Computed values

Task: estimate the r2SCAN+rVV10 result for Cl5 In1 Tl4 (I4).
Answer: Bader volume averaged over Tl sites 31.2 Å³, Bader volume averaged over In sites 29.7 Å³ and Bader volume averaged over Cl sites 30.8 Å³

Q: What does r2SCAN shifted to the HSE06 gap give for Br1 F1 O1 Sn2 (Cmme)?
A: The long-wavelength refractive index is 2.34, the ε_inf is 5.49, the real refractive index (589 nm) is 2.49, the double refraction at long wavelengths is 0.057, the optical anisotropy Δn (589 nm) is 0.054 and the direct absorption edge (α = 1 μm⁻¹) is 2.74 eV.

Task: estimate the DFT-r2SCAN result for TaRh9Sn2 (P4/mmm).
Answer: Bader volume averaged over Ta sites 11.9 Å³, Bader volume averaged over Rh sites 15.4 Å³ and Bader volume averaged over Sn sites 14.2 Å³

Q: What does DFT-r2SCAN give for Pd5AuSb (P4/mmm)?
A: The free-carrier plasma frequency is 5.87 eV, the root-mean-square Fermi velocity is 7.21 ×10⁵ m/s, the product of electrical resistivity ρ and carrier mean free path λ is 11.0 ×10⁻¹⁶ Ω m², the ωp,min is 5.60 eV, the ωp,max is 6.38 eV and the figure of merit ρλ along the optimal transport axis is 9.70 ×10⁻¹⁶ Ω m².

Task: estimate the DFT-r2SCAN result for Fe3 Ge1 Zr2 (P63/mmc).
Answer: magnetic moment per atom 0.8 μ_B/atom

Task: estimate the DFT-HSE06 result for Mo1 O12 Rb2 Ta3 (R-3m).
Answer: calculated bandgap energy 0.0 eV

Q: What does r2SCAN+rVV10 give for Ag2 I6 Rb2 Sr1 (C2/m)?
A: The calculated direct band gap is 2.96 eV and the calculated band gap with SOC is 2.74 eV.

Q: What does DFT-HSE06 give for H4 Li1 Na2 Rb1 (Cmcm)?
A: The calculated direct band gap is 4.86 eV and the calculated band gap with SOC is 4.70 eV.

Task: estimate the r2SCAN shifted to the HSE06 gap result for AlVO4 (I-4).
Answer: long-wavelength refractive index 1.63, ε_inf 2.66, real refractive index (589 nm) 1.67, double refraction at long wavelengths 0.001, optical anisotropy Δn (589 nm) 0.002 and constringence 23

Task: estimate the DFT-r2SCAN result for C-type RhP3O9 (Cc).
Answer: bulk modulus 68 GPa

Task: estimate the r2SCAN+rVV10 result for Ca2 Pt1 Sb1 (P21/m).
Answer: shortest Pt–Sb bond length 2.73 angstrom and shortest Ca–Pt bond length 3.09 angstrom

Task: estimate the DFT-r2SCAN result for Cu1 Pd14 Rh1 (Amm2).
Answer: N_4d(EF) of Rh in states/(eV·Rh atom) 1.56, N_4d(EF) of Pd in states/(eV·Pd atom) 1.02 and N_3d(EF) of Cu in states/(eV·Cu atom) 0.35

Task: estimate the DFT-r2SCAN result for O7 Se1 Y3 (C2221).
Answer: imaginary part of the interband dielectric function at 0.5 eV 0.24, imaginary part of the interband dielectric function at 0.75 eV 0.22, imaginary part of the interband dielectric function at 1 eV 0.28, imaginary part of the interband dielectric function at 1.25 eV 0.04, imaginary part of the interband dielectric function at 1.5 eV 0.00 and imaginary part of the interband dielectric function at 2 eV 0.17

Q: What does DFT-r2SCAN give for Ba3 Fe1 N3 (P63/m)?
A: The rate of change of the band gap with pressure is 73.0 meV/GPa, the calculated volume deformation potential of the band gap aV is -2.43 eV, the calculated volume deformation potential of the minimum direct band gap is -1.58 eV, the fractional change in magnetic moment per fractional change in volume is 0.15 and the bulk modulus under hydrostatic loading is 33.3 GPa.

Q: What does DFT-r2SCAN give for Ca1 Cu4 Ga6 (P-6m2)?
A: The D(EF) is 0.30 per eV per atom.

Task: estimate the DFT-r2SCAN result for Th2Hg (I4/mcm).
Answer: absorption cross section per unit volume of a small sphere in water from 400 to 700 nm 14 μm²/μm³ and absorption cross section per unit volume of a small sphere in water from 700 to 1350 nm 2.9 μm²/μm³

Q: What does r2SCAN+U shifted to the HSE06 gap give for K2 Ni2 O6 Te1 (C2/m)?
A: The RI (λ = 589 nm, ⊥ ab plane) is 1.77, the a-axis refractive index at 589 nm is 1.87 and the nb(589 nm) is 1.88.

Task: estimate the DFT-r2SCAN result for Ti3SnC2 MAX phase.
Answer: Ti 3d electron count per atom (filled states) 2.8, band center ε_3d − EF of occupied Ti states -2.91 eV, Sn 5s electron count per atom (filled states) 1.4, band center ε_5s − EF of occupied Sn states -7.85 eV, Sn 5p electron count per atom (filled states) 2.9 and C 2p electron count per atom (filled states) 3.4

Task: estimate the DFT-r2SCAN result for Ti3VIr (Pm-3m).
Answer: cell volume per atom 16 Å³/atom

Q: What does DFT-r2SCAN give for Ga1 Rh1 U1 (P-62m)?
A: The D(EF) is 0.78 per eV per atom.

Task: estimate the r2SCAN+rVV10 result for Ba1 P1 Ru1 Sn1 (P4/nmm).
Answer: unscreened Drude plasma frequency ħω_p 5.08 eV, minimum unscreened plasma energy over polarizations 1.37 eV, lowest volume plasmon energy Ep 11.12 eV, −Re(ε)/Im(ε) at a wavelength of 633 nm 0.31, solar absorptance of an opaque sample 47 % and daylight transmission at 10 nm thickness 39 %

Q: What does DFT-r2SCAN give for Cu1 F6 Mg1 Sr1 (P-31c)?
A: The valence band effective density of states Nv at room temperature is 1e+21 cm^-3, the E(VB) − E(VB−1) in the spin channel of the valence-band maximum is 0.00 eV and the ΔE to VB top of opposite spin is 0.71 eV.

Task: estimate the DFT-r2SCAN result for Ag3 Al4 Ba2 In1 (P-4m2).
Answer: bulk modulus 55 GPa

Q: What does DFT-r2SCAN give for Li1 Na1 O7 Ti3 (Fmmm)?
A: The effective electron mass in the a direction is 1.1 m_0, the electron mass parallel to the b-axis is 1.8 m_0 and the conduction-band effective mass along c is 13 m_0.